Computed values

MgPbSn2Te4 in P2/m; DFT-HSE06; calculated band gap: 0.26 eV
KBiCl6 in R-3m; DFT-HSE06; calculated band gap: 1.80 eV
PbSbSe2I in No. 12; DFT-HSE06; calculated band gap: 1.34 eV
ordered K<sub>0.5</sub>Na<sub>0.5</sub>SrCl<sub>3</sub> in R3, [11-20] axis strained uniaxially by +1.5%; HSEsol; calculated band gap: 6.49 eV
ordered Al<sub>2</sub>Se<sub>2</sub>Te<sub>0.5</sub>S<sub>0.5</sub> in Pmm2, biaxial ε<sub>∥</sub> = -1.5%, (100) plane; DFT-HSE06; calculated band gap: 3.24 eV
RhC<sub>6</sub>N<sub>6</sub>H<sub>3</sub> in P-31m; DFT-HSE06; calculated band gap: 7.10 eV
ZrMoSnSe6 in P3m1; DFT (LDA); calculated band gap: 0.00 eV
Zn<sub>2</sub>CrS<sub>4</sub> in Aem2; rev-vdW-DF2; calculated band gap: 0.00 eV
AuRhS<sub>2</sub> in P6<sub>3</sub>/mmc; DFT-r2SCAN; calculated band gap: 0.86 eV
Au<sub>2</sub>CuAlTe<sub>4</sub> in Aem2, at 1.5 gigapascals; HSE03; calculated band gap: 0.00 eV
Ca<sub>2</sub>SnO<sub>4</sub> (calcium orthostannate) in Pbam, biaxial ε<sub>∥</sub> = +1.5%, (001) plane; DFT-HSE06; calculated band gap: 4.49 eV [measured: unstrained Ca2SnO4 (Pbam): band gap 5.05 eV]
C<sub>7</sub>H<sub>8</sub>N<sub>4</sub>Te in P2<sub>1</sub>, biaxial ε<sub>∥</sub> = -1%, (010) plane; HISS; calculated band gap: 2.67 eV
AlB4N5 in I-4, +3% uniaxial strain along [001], other dimensions held; DFT (LDA); calculated band gap: 3.72 eV
PbVO<sub>3</sub> in P2<sub>1</sub>/m, ferromagnetically ordered; DFT-HSE06; calculated band gap: 2.89 eV
Mg2TiO4 in Imma, on the lattice of Mg2SiO4; GW (G₀W₀@PBEsol); calculated band gap: 6.67 eV
ordered Ga<sub>0.2</sub>Al<sub>0.8</sub>P<sub>0.4</sub>Sb<sub>0.5</sub>As<sub>0.1</sub> in C2, biaxial ε<sub>∥</sub> = +1%, (001) plane; DFT-HSE06; calculated band gap: 1.35 eV
SnGe<sub>2</sub>SSe<sub>5</sub> in Cm, biaxial ε<sub>∥</sub> = +1.6%, (001) plane; r²SCAN+D3(BJ); calculated band gap: 0.48 eV
ordered Mg<sub>1.5</sub>Zn<sub>0.5</sub>PbS<sub>2</sub>Se in P1, under biaxial strain of +1.5% in the (001) plane, other dimensions fixed; DFT-r2SCAN; calculated band gap: 2.24 eV
BiCrCl<sub>6</sub> in C2, all spins aligned parallel; HISS; calculated band gap: 3.73 eV
ordered In<sub>0.5</sub>Al<sub>0.5</sub>Se in I-42d; GW (G₀W₀@LDA); calculated band gap: 2.06 eV
CsRbBr2F4 in R-3m; DFT-PBEsol; calculated band gap: 3.00 eV
AgI<sub>3</sub> in R-3m, at 4.5 gigapascals; SCAN; calculated band gap: 0.00 eV
AsSe (arsenic monoselenide) in P2<sub>1</sub>/c, at 2 gigapascals; r²SCAN+rVV10; calculated band gap: 1.01 eV [measured: AsSe (amorphous) at ambient pressure: optical gap 1.55 eV (298 K, photon energy where absorption coefficient is about 8 cm-1, optical transmission)]
C<sub>5</sub>H<sub>5</sub>NTe<sub>3</sub> in P-1; AM05; calculated band gap: 0.38 eV